{"formula": "SrC6", "sg": "P63/mmc, hexagonal", "xc": "r2SCAN", "CIELAB lightness L*": 84, "a*": 1, "b* (CIELAB color)": 10, "C* value in CIELAB color space": 10}
{"formula": "AlAuCu", "sg": "C2/m, monoclinic", "xc": "r2SCAN", "CIELAB lightness L*": 86, "a*": 2, "b* (CIELAB color)": 12, "C* value in CIELAB color space": 12}
{"formula": "Ga2AuPd", "sg": "C2/m, monoclinic", "xc": "r2SCAN", "CIELAB lightness L*": 79, "a*": 4, "b* (CIELAB color)": 5, "C* value in CIELAB color space": 6}
{"formula": "Rh2ErSi2", "sg": "I4/mmm, tetragonal", "xc": "r2SCAN", "CIELAB lightness L*": 79, "a*": -4, "b* (CIELAB color)": 11, "C* value in CIELAB color space": 12}
{"formula": "SnCu2Ba", "sg": "P63/mmc, hexagonal", "xc": "r2SCAN", "CIELAB lightness L*": 76, "a*": -1, "b* (CIELAB color)": 6, "C* value in CIELAB color space": 6}
{"formula": "Rh5Y3Si2", "sg": "P4/mbm, tetragonal", "xc": "r2SCAN", "CIELAB lightness L*": 75, "a*": 3, "b* (CIELAB color)": 12, "C* value in CIELAB color space": 13}
{"formula": "IrRu5Hf6", "sg": "Immm, orthorhombic", "xc": "r2SCAN", "CIELAB lightness L*": 74, "a*": 2, "b* (CIELAB color)": 4, "C* value in CIELAB color space": 4}
{"formula": "Sn2Ag5Ba", "sg": "Immm, orthorhombic", "xc": "r2SCAN", "CIELAB lightness L*": 81, "a*": 0.00, "b* (CIELAB color)": 12, "C* value in CIELAB color space": 12}
{"formula": "AgSrAs", "sg": "I41md, tetragonal", "xc": "r2SCAN+rVV10", "CIELAB lightness L*": 73, "a*": -3, "b* (CIELAB color)": 4, "C* value in CIELAB color space": 5}
{"formula": "TiRu3Al2", "sg": "P4/mmm", "xc": "r2SCAN", "CIELAB lightness L*": 72, "a*": -2, "b* (CIELAB color)": -7, "C* value in CIELAB color space": 7}
{"formula": "Cr2Ti3Si3", "sg": "P63/mcm, hexagonal", "xc": "r2SCAN", "CIELAB lightness L*": 79, "a*": 1, "b* (CIELAB color)": 1, "C* value in CIELAB color space": 1}
{"formula": "Ru2Ta3", "sg": "P4/mmm, tetragonal", "xc": "r2SCAN", "CIELAB lightness L*": 77, "a*": 1, "b* (CIELAB color)": -2, "C* value in CIELAB color space": 2}
{"formula": "Rh3CaO4", "sg": "Pm-3n, cubic", "xc": "r2SCAN", "CIELAB lightness L*": 61, "a*": -4, "b* (CIELAB color)": 0.00, "C* value in CIELAB color space": 4}
{"formula": "Ti4Sb2P", "sg": "Pbam, orthorhombic", "xc": "r2SCAN", "CIELAB lightness L*": 74, "a*": 0.00, "b* (CIELAB color)": 6, "C* value in CIELAB color space": 6}
{"formula": "NbHf4N5", "sg": "I4/m, tetragonal", "xc": "r2SCAN", "CIELAB lightness L*": 93, "a*": -1, "b* (CIELAB color)": 6, "C* value in CIELAB color space": 6}
{"formula": "Au3Ba2P", "sg": "Pmm2, orthorhombic", "xc": "r2SCAN", "CIELAB lightness L*": 67, "a*": -2, "b* (CIELAB color)": -6, "C* value in CIELAB color space": 7}
{"formula": "Rh3Ti3Ge2Si", "sg": "P-62m, hexagonal", "xc": "r2SCAN", "CIELAB lightness L*": 77, "a*": 0.00, "b* (CIELAB color)": -3, "C* value in CIELAB color space": 3}
{"formula": "Sn3PdLa", "sg": "I4mm, tetragonal", "xc": "r2SCAN", "CIELAB lightness L*": 81, "a*": 0.00, "b* (CIELAB color)": 0.00, "C* value in CIELAB color space": 0.00}
{"formula": "half-Heusler FeTiSb", "xc": "r2SCAN", "CIELAB lightness L*": 70, "a*": 1, "b* (CIELAB color)": -6, "C* value in CIELAB color space": 6}
{"formula": "Sr3Ag8In3", "sg": "Immm", "xc": "r2SCAN", "CIELAB lightness L*": 89, "a*": -1, "b* (CIELAB color)": 4, "C* value in CIELAB color space": 4}
{"formula": "Ga2Ba3Ge3", "sg": "Cmcm, orthorhombic", "xc": "r2SCAN", "CIELAB lightness L*": 75, "a*": -1, "b* (CIELAB color)": -3, "C* value in CIELAB color space": 3}
{"formula": "Sn2GaIn2Mg", "sg": "Ibam, orthorhombic", "xc": "r2SCAN", "CIELAB lightness L*": 90, "a*": 0.00, "b* (CIELAB color)": 0.00, "C* value in CIELAB color space": 0.00}
{"formula": "BiSc4AsSe2", "sg": "P2/m, monoclinic", "xc": "r2SCAN", "CIELAB lightness L*": 65, "a*": 1, "b* (CIELAB color)": -1, "C* value in CIELAB color space": 2}
{"formula": "Sc3Ag4Ge2Si2", "sg": "Immm", "xc": "r2SCAN", "CIELAB lightness L*": 77, "a*": 1, "b* (CIELAB color)": 1, "C* value in CIELAB color space": 1}
{"formula": "AlGa12Zn7", "sg": "R-3, rhombohedral", "xc": "r2SCAN", "CIELAB lightness L*": 94, "a*": 0.00, "b* (CIELAB color)": -1, "C* value in CIELAB color space": 1}
{"formula": "MnZnN", "sg": "R3m, rhombohedral", "xc": "r2SCAN", "CIELAB lightness L*": 72, "a*": 1, "b* (CIELAB color)": -1, "C* value in CIELAB color space": 1}
{"formula": "HgAs2", "sg": "C2/m, monoclinic", "xc": "r2SCAN+rVV10", "CIELAB lightness L*": 76, "a*": 0.00, "b* (CIELAB color)": -2, "C* value in CIELAB color space": 2}
{"formula": "Sr2AgAu3As4", "sg": "P-4m2", "xc": "r2SCAN", "CIELAB lightness L*": 69, "a*": 2, "b* (CIELAB color)": 2, "C* value in CIELAB color space": 3}
{"formula": "Ta4SiSb2", "sg": "I4/mcm, tetragonal", "xc": "r2SCAN", "CIELAB lightness L*": 77, "a*": 0.00, "b* (CIELAB color)": 1, "C* value in CIELAB color space": 1}
{"formula": "Au5TiSc4", "sg": "P4/mmm, tetragonal", "xc": "r2SCAN", "CIELAB lightness L*": 67, "a*": 12, "b* (CIELAB color)": 12, "C* value in CIELAB color space": 17}
{"formula": "WNi2Rh3", "sg": "Cmmm", "xc": "r2SCAN", "CIELAB lightness L*": 85, "a*": 1, "b* (CIELAB color)": 0.00, "C* value in CIELAB color space": 1}
{"formula": "W3P", "sg": "I-42m, tetragonal", "xc": "r2SCAN", "CIELAB lightness L*": 81, "a*": 3, "b* (CIELAB color)": 1, "C* value in CIELAB color space": 3}